First-principles data

Formula	Symmetry	Functional	N(E) within ~0.2 eV of E$_{F}$ [states/eV per atom]
W2CoB2	Immm	PBEsol	0.477